DFT results

copper iron scandium oxide Cu$_2$FeScO$_4$ (space group P-3m1, no. 164) by hybrid DFT (HSE06) => maximum magnitude of the atomic-sphere moment μ(Fe) 4.07 μB